Computed values

crystal	case	functional	remark	thermochemical threshold energy at 0 K [eV]
the gas-phase dissociative electron attachment e⁻ + GeCl3(OSiMe3) → GeCl3 + OSiMe3⁻	-	PBE0-D3(BJ)//ωB97X-D3(BJ)	not checked against measurements	1.49
gas-phase dissociative electron attachment e⁻ + Me2C=CH2 → CH3CCH2 + CH3⁻	parent molecule: isobutene	PBE0-D3(BJ)//ωB97X-D3(BJ)	not checked against measurements	4.17